Calculated properties

formula	space group	case	functional	remark	total magnetization of the cell [μ_B]	largest atomic spin magnetic moment [μ_B]
Li2TaNbO6	R-3	Sn substituting for Ta, 1 in 4	DFT (PBE)	-	0.943	0.060
MoSi2-type FeAl2	-	Ag_Fe defect, 20% Ag substitution	DFT (PBEsol)	doubtful: the moment doesn't fit the electron count, so bands are partly filled on this k-mesh	1.106	0.350